Calculated properties

LDA predicts that a 4-layer stack of GaSe in AbbA CaaC AbbA BccB stacking (sites lettered from the bottom, anions in capitals) (remark: not checked against measurements) has a mean on-site electrostatic potential of layer 2 with respect to that of layer 1 (layers labeled from the bottom) of 43.2 mV, a mean on-site electrostatic potential of layer 3 with respect to that of layer 2 (layers labeled from the bottom) of -32.2 mV and a mean on-site electrostatic potential of layer 4 with respect to that of layer 3 (layers labeled from the bottom) of -41.3 mV. LDA gives 4-layer GaS with AbbA CaaC AbbA BccB stacking (stacking listed bottom to top, anions in uppercase) (remark: not checked against measurements) a mean on-site electrostatic potential of layer 2 with respect to that of layer 1 (layers labeled from the bottom) of 29.9 mV, a mean on-site electrostatic potential of layer 3 with respect to that of layer 2 (layers labeled from the bottom) of -23.9 mV and a mean on-site electrostatic potential of layer 4 with respect to that of layer 3 (layers labeled from the bottom) of -29.3 mV. rev-vdW-DF2 with spin-orbit coupling gives a 6-layer stack of MoS2 in AbA CaC AbA BcB CaC AbA stacking (sites lettered from the bottom, anions in capitals) (remark: not checked against measurements) a mean on-site electrostatic potential of layer 2 with respect to that of layer 1 (layers labeled from the bottom) of 70.3 mV, a mean on-site electrostatic potential of layer 3 with respect to that of layer 2 (layers labeled from the bottom) of -61.9 mV, a mean on-site electrostatic potential of layer 4 with respect to that of layer 3 (layers labeled from the bottom) of -63.3 mV, a mean on-site electrostatic potential of layer 5 with respect to that of layer 4 (layers labeled from the bottom) of -63.4 mV and a mean on-site electrostatic potential of layer 6 with respect to that of layer 5 (layers labeled from the bottom) of -71.5 mV.